Simulation summary

## RhAl (rhodium aluminide) (Pm-3m), Ru dissolved, rich limits set by the pure elements or spontaneous vacancies, ignoring other compounds
optB86b-vdW on r²SCAN geometries results
remark: the same calculation in r2SCAN missed its lab check
equilibrium activation energy of diffusion by Rh vacancies, from its most stable site (Rh-rich): 5.66 eV
equilibrium activation energy of diffusion by Rh vacancies, from its most stable site (Al-rich): 3.93 eV

## RhSi (rhodium silicide) (Pnma), Pt dissolved, rich limits set by the pure elements or spontaneous vacancies, ignoring other compounds
optB86b-vdW on r²SCAN geometries results
remark: the same calculation in r2SCAN missed its lab check
equilibrium activation energy of diffusion by Rh vacancies, from its most stable site (Rh-rich): 5.41 eV
equilibrium activation energy of diffusion by Rh vacancies, from its most stable site (Si-rich): 3.84 eV